amorphous InGaZnO4 with a low mass density of 5.53 g cm⁻³, In atom (neighbours O at 2.09, 2.09, 2.12, 2.13 and 2.30 Å; nearest metal Zn at 3.06 Å; 4.6 Å from the defect) at an O vacancy (charge +1; the missing O was bonded to 2 In, 1 Ga and 1 Zn; nearest metals Zn at 1.7 Å, Ga at 1.9 Å, In at 2.3 Å, In at 2.7 Å and Zn at 3.8 Å) | r2SCAN (remark: not checked against measurements; a learned potential made the glass; this method's Ga and In couplings were 30 to 70% too small in two measured radicals; the isotropic part lacks core polarization; this form is never the stable one in HSE06) | isotropic hyperfine interaction with the indium-115 nucleus 64.1 MHz | principal ¹¹⁵In hyperfine coupling constant of least magnitude 62.9 MHz | A_mid(¹¹⁵In) (hyperfine principal value of intermediate magnitude) 63.4 MHz | ¹¹⁵In hyperfine coupling tensor principal component (largest in magnitude) 66.2 MHz